At the B3LYP-D4/C-PCM with no outer waters level, [VO(C6H6O7)(OH)(H2O)](aq) (distorted octahedral, singlet, ligand bound by 1 alcohol O and 2 carboxyl O, protonated at carboxyl O ×2; ligand, in any protonation state: citrate) shows a bond length from V to the ligand's alcohol O of 1.809 Å, a shortest bond length from V to the ligand's carboxyl O of 1.968 Å, a longest bond length from V to the ligand's carboxyl O of 2.537 Å, a bond length from V to oxo of 1.576 Å, a bond length from V to hydroxide of 1.795 Å and a bond length from V to water of 2.076 Å.